Relaxed structures from a DFT study of CH3CH2NH2 adsorbed on Co/Si-terminated CoSi2(110)

They can include metastable forms and reference structures, such as a clean host or a free molecule. Learned potentials proposed many of the starting structures, and made any amorphous part.

A slab (C2Co30H7NSi60), relaxed in rev-vdW-DF2 with the first 54 atoms held:
100
Lattice="11.3475 0 0 -3.7825 10.6985 0 0 0 25" pbc="T T F"
Co 0 0 6
Si 6.935 0.446 6
Si 9.456 1.337 6
Co 5.043 1.783 6
Si 0.63 2.229 6
Si 3.152 3.12 6
Co -1.261 3.566 6
Si 5.674 4.012 6
Si 8.195 4.904 6
Co 3.783 5.349 6
Si -0.63 5.795 6
Si 1.891 6.687 6
Co -2.522 7.132 6
Si 4.413 7.578 6
Si 6.935 8.47 6
Co 2.522 8.915 6
Si -1.891 9.361 6
Si 0.63 10.253 6
Si 1.261 0.446 7.891
Co 8.195 0.892 7.891
Si 3.783 1.337 7.891
Si 6.304 2.229 7.891
Co 1.891 2.675 7.891
Si 8.826 3.12 7.891
Si 0 4.012 7.891
Co 6.935 4.458 7.891
Si 2.522 4.904 7.891
Si 5.043 5.795 7.891
Co 0.63 6.241 7.891
Si 7.565 6.687 7.891
Si -1.261 7.578 7.891
Co 5.674 8.024 7.891
Si 1.261 8.47 7.891
Si 3.782 9.361 7.891
Co -0.63 9.807 7.891
Si 6.304 10.253 7.891
Co 0 0 9.783
Si 6.935 0.446 9.783
Si 9.456 1.337 9.783
Co 5.043 1.783 9.783
Si 0.63 2.229 9.783
Si 3.152 3.12 9.783
Co -1.261 3.566 9.783
Si 5.674 4.012 9.783
Si 8.195 4.904 9.783
Co 3.783 5.349 9.783
Si -0.63 5.795 9.783
Si 1.891 6.687 9.783
Co -2.522 7.132 9.783
Si 4.413 7.578 9.783
Si 6.935 8.47 9.783
Co 2.522 8.915 9.783
Si -1.891 9.361 9.783
Si 0.63 10.253 9.783
Co 8.196 0.892 11.623
Co 6.914 4.467 11.611
Co 0.65 6.234 11.641
Co 5.669 8.002 11.611
Si 1.248 0.46 11.686
Si 3.791 1.344 11.686
Si 6.299 2.23 11.689
Co 1.897 2.696 11.658
Si 8.818 3.134 11.691
Si -0.018 4.014 11.697
Si 7.571 6.684 11.699
Si -1.262 7.556 11.69
Si 1.278 8.466 11.691
Si 3.781 9.357 11.689
Co -0.634 9.806 11.687
Si 6.303 10.236 11.686
Si 2.571 4.927 11.761
Si 4.995 5.776 11.773
Si 6.967 0.453 13.546
Si 9.416 1.337 13.541
Si 0.589 2.218 13.519
Si 3.164 3.108 13.51
Si -0.619 5.807 13.543
Si 1.854 6.691 13.545
Si 4.488 7.636 13.546
Si -1.976 9.325 13.48
Si 0.712 10.275 13.493
Co 7.542 10.695 13.547
Co 5.051 1.801 13.562
Co 10.066 3.581 13.562
Si 5.763 4.013 13.558
Si 8.121 4.868 13.576
Co 8.82 7.104 13.562
Si 6.883 8.44 13.579
Co 2.545 8.896 13.566
Co 3.787 5.351 13.76
N 3.962 5.499 15.836
H 1.466 4.316 15.853
H 4.971 5.606 15.986
H 3.546 6.402 16.098
H 3.794 3.474 16.369
C 3.441 4.443 16.753
C 1.927 4.477 16.838
H 1.572 5.446 17.226
H 1.569 3.688 17.514
H 3.883 4.586 17.754

A slab (C2Co30H7NSi60), relaxed in rev-vdW-DF2 with the first 54 atoms held:
100
Lattice="11.3475 0 0 -3.7825 10.6985 0 0 0 25" pbc="T T F"
Co 0 0 6
Si 6.935 0.446 6
Si 9.456 1.337 6
Co 5.043 1.783 6
Si 0.63 2.229 6
Si 3.152 3.12 6
Co -1.261 3.566 6
Si 5.674 4.012 6
Si 8.195 4.904 6
Co 3.783 5.349 6
Si -0.63 5.795 6
Si 1.891 6.687 6
Co -2.522 7.132 6
Si 4.413 7.578 6
Si 6.935 8.47 6
Co 2.522 8.915 6
Si -1.891 9.361 6
Si 0.63 10.253 6
Si 1.261 0.446 7.891
Co 8.195 0.892 7.891
Si 3.783 1.337 7.891
Si 6.304 2.229 7.891
Co 1.891 2.675 7.891
Si 8.826 3.12 7.891
Si 0 4.012 7.891
Co 6.935 4.458 7.891
Si 2.522 4.904 7.891
Si 5.043 5.795 7.891
Co 0.63 6.241 7.891
Si 7.565 6.687 7.891
Si -1.261 7.578 7.891
Co 5.674 8.024 7.891
Si 1.261 8.47 7.891
Si 3.782 9.361 7.891
Co -0.63 9.807 7.891
Si 6.304 10.253 7.891
Co 0 0 9.783
Si 6.935 0.446 9.783
Si 9.456 1.337 9.783
Co 5.043 1.783 9.783
Si 0.63 2.229 9.783
Si 3.152 3.12 9.783
Co -1.261 3.566 9.783
Si 5.674 4.012 9.783
Si 8.195 4.904 9.783
Co 3.783 5.349 9.783
Si -0.63 5.795 9.783
Si 1.891 6.687 9.783
Co -2.522 7.132 9.783
Si 4.413 7.578 9.783
Si 6.935 8.47 9.783
Co 2.522 8.915 9.783
Si -1.891 9.361 9.783
Si 0.63 10.253 9.783
Co 1.87 2.684 11.613
Co 6.951 4.453 11.632
Co 0.628 6.218 11.613
Co -0.628 9.808 11.627
Si 1.256 0.449 11.689
Co 8.2 0.912 11.66
Si 3.776 1.353 11.694
Si 6.285 2.235 11.699
Si 2.531 4.9 11.701
Si 5.042 5.772 11.691
Si 7.584 6.682 11.693
Si -1.26 7.573 11.688
Co 5.671 8.021 11.684
Si 1.262 8.453 11.686
Si 3.771 9.374 11.685
Si 6.313 10.257 11.684
Si 8.87 3.148 11.755
Si -0.05 3.993 11.771
Si 6.889 0.439 13.521
Si 9.478 1.326 13.499
Si 8.142 4.908 13.548
Si -0.551 5.849 13.549
Si 4.335 7.542 13.484
Si 7.015 8.49 13.494
Co 2.503 8.912 13.547
Si -1.863 9.364 13.542
Si 0.601 10.259 13.537
Co 0.009 0.017 13.56
Co 5.023 1.808 13.566
Si 0.713 2.236 13.564
Si 3.074 3.086 13.575
Si 5.707 4.031 13.557
Co 3.783 5.317 13.565
Si 1.848 6.656 13.577
Co -2.494 7.111 13.566
Co 10.079 3.569 13.747
N -1.238 3.674 15.819
H -0.286 3.427 16.115
H -1.349 4.669 16.052
H 8.127 3.14 16.23
H 9.299 1.823 16.369
C 9.129 2.884 16.609
C 9.236 3.133 18.106
H 9.044 4.189 18.349
H 10.235 2.869 18.485
H 8.498 2.524 18.647

A slab (C2Co30H7NSi60), relaxed in rev-vdW-DF2 with the first 54 atoms held:
100
Lattice="11.3475 0 0 -3.7825 10.6985 0 0 0 25" pbc="T T F"
Co 0 0 6
Si 6.935 0.446 6
Si 9.456 1.337 6
Co 5.043 1.783 6
Si 0.63 2.229 6
Si 3.152 3.12 6
Co -1.261 3.566 6
Si 5.674 4.012 6
Si 8.195 4.904 6
Co 3.783 5.349 6
Si -0.63 5.795 6
Si 1.891 6.687 6
Co -2.522 7.132 6
Si 4.413 7.578 6
Si 6.935 8.47 6
Co 2.522 8.915 6
Si -1.891 9.361 6
Si 0.63 10.253 6
Si 1.261 0.446 7.891
Co 8.195 0.892 7.891
Si 3.783 1.337 7.891
Si 6.304 2.229 7.891
Co 1.891 2.675 7.891
Si 8.826 3.12 7.891
Si 0 4.012 7.891
Co 6.935 4.458 7.891
Si 2.522 4.904 7.891
Si 5.043 5.795 7.891
Co 0.63 6.241 7.891
Si 7.565 6.687 7.891
Si -1.261 7.578 7.891
Co 5.674 8.024 7.891
Si 1.261 8.47 7.891
Si 3.782 9.361 7.891
Co -0.63 9.807 7.891
Si 6.304 10.253 7.891
Co 0 0 9.783
Si 6.935 0.446 9.783
Si 9.456 1.337 9.783
Co 5.043 1.783 9.783
Si 0.63 2.229 9.783
Si 3.152 3.12 9.783
Co -1.261 3.566 9.783
Si 5.674 4.012 9.783
Si 8.195 4.904 9.783
Co 3.783 5.349 9.783
Si -0.63 5.795 9.783
Si 1.891 6.687 9.783
Co -2.522 7.132 9.783
Si 4.413 7.578 9.783
Si 6.935 8.47 9.783
Co 2.522 8.915 9.783
Si -1.891 9.361 9.783
Si 0.63 10.253 9.783
Co 1.89 2.674 11.624
Co 0.633 6.264 11.612
Co 5.657 8.029 11.635
Co -0.608 9.796 11.613
Si 1.269 0.431 11.693
Co 8.19 0.872 11.663
Si 3.787 1.334 11.69
Si 6.294 2.224 11.685
Si 8.838 3.108 11.685
Si 0 4.028 11.686
Co 6.937 4.46 11.686
Si 2.521 4.908 11.689
Si 5.025 5.799 11.692
Si 7.567 6.708 11.69
Si -1.269 7.581 11.7
Si 6.323 10.248 11.698
Si 1.311 8.487 11.771
Si 3.739 9.335 11.754
Si 6.91 0.457 13.5
Si 9.505 1.347 13.518
Si 0.666 2.226 13.539
Si 3.12 3.116 13.544
Co -1.24 3.57 13.547
Si 5.59 3.99 13.493
Si 8.276 4.939 13.483
Si 1.811 6.63 13.549
Si 4.462 7.571 13.543
Co 5.032 1.765 13.561
Co 3.755 5.37 13.567
Si -0.584 5.825 13.576
Co -2.52 7.162 13.564
Si 6.911 8.454 13.552
Si -1.815 9.395 13.574
Si 0.546 10.244 13.564
Co -3.762 10.678 13.564
Co 2.532 8.912 13.747
N 2.509 8.808 15.818
H 2.556 7.807 16.049
H 1.576 9.115 16.122
H 4.524 9.214 16.216
H 3.44 10.602 16.364
C 3.544 9.532 16.603
C 3.431 9.287 18.1
H 3.555 8.219 18.338
H 2.454 9.615 18.487
H 4.211 9.844 18.637

A slab (C2Co30H7NSi60), relaxed in rev-vdW-DF2 with the first 54 atoms held:
100
Lattice="11.3475 0 0 -3.7825 10.6985 0 0 0 25" pbc="T T F"
Co 0 0 6
Si 6.935 0.446 6
Si 9.456 1.337 6
Co 5.043 1.783 6
Si 0.63 2.229 6
Si 3.152 3.12 6
Co -1.261 3.566 6
Si 5.674 4.012 6
Si 8.195 4.904 6
Co 3.783 5.349 6
Si -0.63 5.795 6
Si 1.891 6.687 6
Co -2.522 7.132 6
Si 4.413 7.578 6
Si 6.935 8.47 6
Co 2.522 8.915 6
Si -1.891 9.361 6
Si 0.63 10.253 6
Si 1.261 0.446 7.891
Co 8.195 0.892 7.891
Si 3.783 1.337 7.891
Si 6.304 2.229 7.891
Co 1.891 2.675 7.891
Si 8.826 3.12 7.891
Si 0 4.012 7.891
Co 6.935 4.458 7.891
Si 2.522 4.904 7.891
Si 5.043 5.795 7.891
Co 0.63 6.241 7.891
Si 7.565 6.687 7.891
Si -1.261 7.578 7.891
Co 5.674 8.024 7.891
Si 1.261 8.47 7.891
Si 3.782 9.361 7.891
Co -0.63 9.807 7.891
Si 6.304 10.253 7.891
Co 0 0 9.783
Si 6.935 0.446 9.783
Si 9.456 1.337 9.783
Co 5.043 1.783 9.783
Si 0.63 2.229 9.783
Si 3.152 3.12 9.783
Co -1.261 3.566 9.783
Si 5.674 4.012 9.783
Si 8.195 4.904 9.783
Co 3.783 5.349 9.783
Si -0.63 5.795 9.783
Si 1.891 6.687 9.783
Co -2.522 7.132 9.783
Si 4.413 7.578 9.783
Si 6.935 8.47 9.783
Co 2.522 8.915 9.783
Si -1.891 9.361 9.783
Si 0.63 10.253 9.783
Co 1.892 2.676 11.624
Co 0.609 6.253 11.613
Co 5.691 8.018 11.643
Co -0.635 9.784 11.614
Si 1.262 0.443 11.689
Co 8.194 0.891 11.687
Si 3.783 1.322 11.687
Si 6.291 2.243 11.686
Si 8.836 3.129 11.688
Si -0.006 4.015 11.69
Co 6.941 4.476 11.653
Si 2.514 4.918 11.692
Si 5.027 5.794 11.697
Si 1.268 8.469 11.699
Si 3.78 9.343 11.688
Si 6.321 10.252 11.689
Si 7.611 6.706 11.754
Si -1.312 7.562 11.773
Si 6.854 0.414 13.482
Si 9.538 1.364 13.492
Co 5.022 1.782 13.548
Si 0.662 2.243 13.547
Si 3.115 3.121 13.539
Si 5.643 4.007 13.529
Si 8.197 4.881 13.518
Si 4.416 7.587 13.537
Si 6.911 8.486 13.523
Co -1.253 3.59 13.565
Co 3.765 5.363 13.564
Si -0.543 5.804 13.558
Si 1.823 6.654 13.572
Co 2.517 8.892 13.563
Si -1.815 9.414 13.555
Si 0.58 10.227 13.577
Co -3.756 10.685 13.565
Co 8.813 7.133 13.748
N -2.486 7.123 15.823
H -1.74 6.47 16.092
H -2.152 8.052 16.108
H 7.291 5.802 16.24
H 6.856 7.512 16.288
C 7.63 6.79 16.588
C 7.845 6.806 18.094
H 8.605 6.071 18.398
H 8.168 7.8 18.44
H 6.909 6.557 18.614

A slab (C2Co30H7NSi60), relaxed in rev-vdW-DF2 with the first 54 atoms held:
100
Lattice="11.3475 0 0 -3.7825 10.6985 0 0 0 25" pbc="T T F"
Co 0 0 6
Si 6.935 0.446 6
Si 9.456 1.337 6
Co 5.043 1.783 6
Si 0.63 2.229 6
Si 3.152 3.12 6
Co -1.261 3.566 6
Si 5.674 4.012 6
Si 8.195 4.904 6
Co 3.783 5.349 6
Si -0.63 5.795 6
Si 1.891 6.687 6
Co -2.522 7.132 6
Si 4.413 7.578 6
Si 6.935 8.47 6
Co 2.522 8.915 6
Si -1.891 9.361 6
Si 0.63 10.253 6
Si 1.261 0.446 7.891
Co 8.195 0.892 7.891
Si 3.783 1.337 7.891
Si 6.304 2.229 7.891
Co 1.891 2.675 7.891
Si 8.826 3.12 7.891
Si 0 4.012 7.891
Co 6.935 4.458 7.891
Si 2.522 4.904 7.891
Si 5.043 5.795 7.891
Co 0.63 6.241 7.891
Si 7.565 6.687 7.891
Si -1.261 7.578 7.891
Co 5.674 8.024 7.891
Si 1.261 8.47 7.891
Si 3.782 9.361 7.891
Co -0.63 9.807 7.891
Si 6.304 10.253 7.891
Co 0 0 9.783
Si 6.935 0.446 9.783
Si 9.456 1.337 9.783
Co 5.043 1.783 9.783
Si 0.63 2.229 9.783
Si 3.152 3.12 9.783
Co -1.261 3.566 9.783
Si 5.674 4.012 9.783
Si 8.195 4.904 9.783
Co 3.783 5.349 9.783
Si -0.63 5.795 9.783
Si 1.891 6.687 9.783
Co -2.522 7.132 9.783
Si 4.413 7.578 9.783
Si 6.935 8.47 9.783
Co 2.522 8.915 9.783
Si -1.891 9.361 9.783
Si 0.63 10.253 9.783
Co 8.19 0.883 11.612
Co 1.901 2.665 11.642
Co 6.938 4.452 11.622
Co 5.662 8.033 11.611
Co -0.633 9.82 11.634
Si 1.245 0.441 11.709
Si 3.802 1.343 11.708
Si 6.296 2.221 11.703
Si 8.81 3.108 11.664
Si 0.005 3.99 11.693
Si 2.542 4.879 11.687
Si 5.05 5.798 11.691
Si 7.545 6.681 11.672
Si -1.273 7.599 11.698
Si 1.255 8.496 11.684
Si 3.775 9.363 11.694
Si 6.313 10.259 11.701
Co 0.617 6.235 11.765
Si 2.09 6.756 13.377
Si 0.633 2.24 13.544
Si 3.15 3.12 13.539
Co 10.049 3.491 13.503
Co 8.753 7.156 13.514
Si -1.883 9.367 13.545
Si 0.612 10.24 13.546
Si 6.99 0.487 13.562
Si 9.396 1.274 13.564
Co 5.052 1.781 13.582
Si 5.744 4.01 13.556
Si 8.168 4.879 13.579
Co 3.831 5.336 13.561
Si -0.771 5.744 13.553
Si 4.483 7.613 13.588
Si 6.86 8.481 13.554
Co 2.532 8.954 13.56
Co 7.555 10.697 13.582
N -0.059 5.923 15.437
H 0.76 5.294 15.464
H 0.305 6.881 15.564
H 8.76 6.947 15.937
H -1.544 4.669 16.232
C -1.008 5.58 16.546
C -1.966 6.72 16.824
H -1.432 7.64 17.107
H -0.414 5.335 17.44
H 8.701 6.447 17.643
